Formula, Space group, Functional, Phonon-limited electrical resistivity at 300 K [uOhm cm], Phonon-limited electron MFP at 300 K [nm]
MnNi6Al, P4/mmm, "phonons alone in PBEsol, with the spins held in order, at 300 K", 8.29, 15.7
AuBe5-type ZrNi5, F-43m, "phonons alone in PBEsol, with the spins held in order, at 300 K", 24.53, 5.0